Crystal  Space group  System  Theory  Remark  Result
TlAgCd<sub>2</sub>Se<sub>4</sub>  I-4  neutral Tl vacancy defect, in the thallium-rich limit  r2SCAN  -  formation energy E<sub>f</sub> 3.3 eV
B1 magnesium sulfide  -  -  HSE06  -  calculated minimum direct band gap 4.86 eV
LaPd3S4  Pm-3n  (211) surface  RPBE  -  RPBE-calculated oxygen adsorption energy ΔE_O* 0.81 eV; E<sub>ads</sub> of CO (RPBE) -0.78 eV; RPBE-calculated ΔE<sub>ads</sub>(O) − ΔE<sub>ads</sub>(CO) 1.59 eV
Rh<sub>2</sub>Ti<sub>3</sub>Cl<sub>18</sub>  I4<sub>1</sub>22  (001) surface  r2SCAN  on (001), next to Cl and Rh  activation barrier E<sub>a</sub> for H<sub>2</sub>(ads) dissociation calculated with the r2SCAN functional 0.22 eV; energy of the H<sub>2</sub> dissociation transition state with the r2SCAN functional -0.39 eV; adsorption energy ΔE<sub>ads</sub> of H<sub>2</sub> dissociated into neighboring fragments, calculated with r2SCAN -1.03 eV
YCd<sub>16</sub>Zn<sub>15</sub>NTe<sub>31</sub>  Cm  -  a learned potential, on a structure that the potential relaxed and DFT didn't  -  volume of the MLFF-optimized structure without DFT optimization 30.51 Å³ per atom; energy of formation ΔE<sub>f</sub> from a machine-learned interatomic potential at the geometry optimized with that potential rather than DFT -0.551 eV/atom; ML-potential decomposition energy (negative if stable, structure relaxed by the potential and not by DFT) 48 meV per atom
K2TiO2(O2)  C2/c  -  HSE06  -  total magnetic moment per atom 0.0 μB per atom
RbKMgSnS4  I222  Li on Mg's site  the study of a defect (r²SCAN, against HSE06's band edges, with one trapped carrier's self-interaction removed)  -  ΔE<sub>f</sub> of the defect at midgap under optimal growth conditions for its formation 0.16 eV
mercury titanate  R-3c  -  HSE06  -  formation energy per atom -1.9 eV/atom
LiNd<sub>3</sub>CuHf(SO<sub>4</sub>)<sub>4</sub>(TeO<sub>3</sub>)<sub>4</sub>  P1  -  r²SCAN+U  -  shear modulus of elasticity 29 GPa; Young's modulus 74 GPa
Cd5(SH)S4Cl  Pmn21  -  HSE06  -  calculated minimum direct band gap 2.49 eV; calculated E<sub>g</sub>^SOC 2.47 eV
Mo<sub>2</sub>Ru<sub>2</sub>N  P6<sub>3</sub>/mmc  -  r2SCAN  -  total magnetic moment per atom 0.0 μB per atom
FrLiAl4Sb2Te4  I-4m2  (001) surface  band alignment in G0W0 (on r²SCAN's bands)  -  E<sub>vac</sub> − E<sub>VBM</sub> at the G0W0 level 2.62 eV; G0W0 electron affinity of the most stable surface 0.38 eV
Cd<sub>2</sub>Re<sub>2</sub>O<sub>7</sub>  Fd-3m  -  r²SCAN+rVV10  the magnetic order is undecided  maximum local moment m<sub>max</sub> 0.90 μB; μ<sub>0M</sub> 0.00 T; magnitude of the spin polarization at the Fermi level 0.00 %; energy gain of the FM state over the most stable alternative spin configuration -4 meV per magnetic atom
WFe<sub>2</sub>Be<sub>3</sub>  P6/mmm  -  PBEsol  -  total magnetic moment per atom 0.0 μB per atom
dicobalt boride  I4/mcm  (111) surface  r2SCAN  -  surface formation energy 2.9 J/m2
TaNi<sub>2</sub>SbTe<sub>2</sub>  P2<sub>1</sub>/m  -  r²SCAN+rVV10  -  total magnetic moment per atom 0.0 μB per atom